Calculated properties

Within dielectric-dependent r2SCAN hybrid on r2SCAN geometries, interstitial N at the 90° Shockley partial in C (carbon) (Fd3̄m, No. 227) (Burgers vector 1/6⟨112⟩, line along ⟨110⟩, glide plane (111), core structure: glide set, with the double-period reconstruction, one defect per 10.1 Å of line) (remark: the same calculation in r2SCAN missed its lab check in Si; the core shifts or is rebuilt, so it depends on the defects' spacing) is found to have a segregation energy from the bulk (charge state 0) to the dislocation core (charge state +1), Fermi level at mid-gap, sign chosen so that positive means attraction of 5.60 eV. The Ga vacancy at the Sb core of the 90° Shockley partial in GaSb (F-43m) (Burgers vector 1/6⟨112⟩, line along ⟨110⟩, glide plane (111), core structure: glide set, with the double-period reconstruction, one defect per 17.3 Å of line) was studied in r2SCAN (remark: this method missed its lab check in Si; includes the potential of a charged line, which depends on the cell), where its binding energy to the dislocation in charge state -3 (positive = attractive) equals 1.54 eV. Si on In's site at the P core of the Lomer edge dislocation in InP (indium(III) phosphide) (F4̄3m, No. 216) (Burgers vector 1/2⟨110⟩, line along ⟨110⟩, glide plane (001), core structure: 5/7 ring, one defect per 16.7 Å of line) was studied in HSE06 on r2SCAN geometries (remark: the same calculation in r2SCAN missed its lab check in Si; includes the potential of a charged line, which depends on the cell; the crystal between the cell's cores is strongly sheared), where its binding energy to the dislocation in charge state +1 (positive = attractive) equals 0.84 eV. The O vacancy at the threading screw (c-type) dislocation in ZnO (zinc(II) oxide) (P6₃mc, No. 186) (Burgers vector [0001], line along [0001], lowest core structure found, one defect per 10.4 Å of line) was studied in r2SCAN (remark: this method missed its lab check in Si), where its binding energy to the dislocation in charge state +2 (positive = attractive) equals 2.62 eV, its binding energy to the dislocation in charge state +1 (positive = attractive) equals 2.43 eV and its binding energy to the dislocation in charge state 0 (positive = attractive) equals 1.59 eV. V on Si's site at the perfect screw dislocation in Si (silicon) (Fd3̄m, No. 227) (Burgers vector 1/2⟨110⟩, line along ⟨110⟩, core structure: glide set, reconstructed with a double period, one defect per 15.4 Å of line) was studied in r2SCAN (remark: this method missed its lab check), where its binding energy to the dislocation in charge state -1 (positive = attractive) equals 0.94 eV and its binding energy to the dislocation in charge state 0 (positive = attractive) equals 1.14 eV. In on Si's site at the C core of the 90° Shockley partial in SiC (silicon carbide) (F4̄3m, No. 216) (Burgers vector 1/6⟨112⟩, line along ⟨110⟩, glide plane (111), core structure: glide set, with the double-period reconstruction, one defect per 12.3 Å of line) was studied in HSE06 on r2SCAN geometries (remark: the same calculation in r2SCAN missed its lab check in Si), where its binding energy to the dislocation in charge state -1 (positive = attractive) equals 1.17 eV and its binding energy to the dislocation in charge state 0 (positive = attractive) equals 1.45 eV. Within HSE06 on r2SCAN geometries, Se on N's site at the threading mixed (a+c) dislocation in AlN (aluminum nitride) (P6₃mc, No. 186) (Burgers vector 1/3⟨11-23⟩, line along [0001], glide plane (1-100), lowest core structure found, one defect per 10.0 Å of line) (remark: the same calculation in r2SCAN missed its lab check in Si; the core shifts or is rebuilt, so it depends on the defects' spacing; may not be converged with the cell's size) is found to have a binding energy to the dislocation (positive = attractive) at a Fermi level 1.35 eV above the VBM of 3.14 eV and a binding energy to the dislocation (positive = attractive) at a Fermi level 4.15 eV above the VBM of 5.60 eV. Si on P's site at the P core of the Lomer edge dislocation in GaP (gallium(III) phosphide) (F4̄3m, No. 216) (Burgers vector 1/2⟨110⟩, line along ⟨110⟩, glide plane (001), core structure: 5/7 ring, one defect per 15.4 Å of line) was studied in r2SCAN (remark: this method missed its lab check in Si; includes the potential of a charged line, which depends on the cell; the crystal between the cell's cores is strongly sheared), where its binding energy to the dislocation (positive = attractive) at a Fermi level 0.34 eV above the VBM equals 0.98 eV and its binding energy to the dislocation (positive = attractive) at a Fermi level 1.14 eV above the VBM equals 0.98 eV.